Within PET-OMat-S (machine-learned potential), HfAlGe (hafnium aluminum germanide) in #63 is found to have a formation energy of -0.5 eV per atom.
Within PET-MAD-S 1.6 (machine-learned potential), Nb3P2 in P4/mbm is found to have a formation energy of -0.9 eV per atom.
Within rVV10, C10H6I6N2O2 in #2 is found to have a formation energy of -0.2 eV per atom.
intermetallic Ba2SrAu in #59 was studied in PET-OMat-S (machine-learned potential), where its formation energy equals -0.4 eV per atom.
Within MACE-MPA-0 (machine-learned potential), intermetallic Al2Ni in #62 is found to have a formation energy of -0.5 eV per atom.
RuPN in #14 was studied in PET-OMat-S (machine-learned potential), where its formation energy equals -0.1 eV per atom.
MgHg3Se3Te in Amm2 was studied in hybrid DFT (HSE06), where its formation energy equals -0.5 eV per atom.
intermetallic Ir3Au5 in #123 was studied in vdW-DF-C09, where its formation energy equals 0.4 eV per atom.
Within DFT (PBEsol), Ba2PtCoSb2 (barium platinum cobalt antimonide) in #187 is found to have a formation energy of -0.6 eV per atom.
C16H12N8Se2 in #2 was studied in r2SCAN+D3(BJ), where its formation energy equals 0.1 eV per atom.
Hf2TiTe6 (hafnium titanium telluride) in #12 was studied in rev-vdW-DF2, where its formation energy equals -0.8 eV per atom.
Within MACE-MPA-0 (machine-learned potential), LiZrPtIn in P4/nmm is found to have a formation energy of -0.6 eV per atom.
La2ScAlO6 (lanthanum scandium aluminum oxide) in #12 was studied in SevenNet-l3i5 (machine-learned potential), where its formation energy equals -3.4 eV per atom.
AuAsS in #29 was studied in r2SCAN+D3(BJ), where its formation energy equals -0.1 eV per atom.
TiPd2CoSi4 (titanium palladium cobalt silicide) in #6 was studied in DFT (r2SCAN), where its formation energy equals -0.4 eV per atom.
Sr2LiAgIn4Sn2 in #38 was studied in TM (remark: doubtful: it includes the strain energy of another functional's geometry), where its formation energy equals -0.4 eV per atom.